DFT results

Hf4S5 [Pm]; r2SCAN+rVV10; total magnetic moment per atom: 0.00 μB/atom
Ir$_{2}$O$_{3}$F [P2/m, no. 10]; DFT-r2SCAN; total magnetic moment per atom: 0.00 μB/atom
WBeN$_{2}$ [R3m, no. 160]; DFT-r2SCAN; total magnetic moment per atom: 0.00 μB/atom
CoMg$_{2}$Se$_{3}$ [P$\bar{3}$m1, no. 164]; r2SCAN+rVV10 (remark: the magnetic order is undecided); total magnetic moment per atom: 0.00 μB/atom
AgSc2O2(PO4) [P21]; r2SCAN+rVV10; total magnetic moment per atom: 0.00 μB/atom
V$_{2}$SiO$_{6}$ [P1, no. 1]; r2SCAN+U (remark: the magnetic order is undecided); total magnetic moment per atom: 0.22 μB/atom
AuVCl6 [Cmcm]; r2SCAN+U+rVV10; total magnetic moment per atom: 0.00 μB/atom
HfAg$_{2}$SiO$_{5}$ [Pnma, no. 62]; DFT-r2SCAN; total magnetic moment per atom: 0.00 μB/atom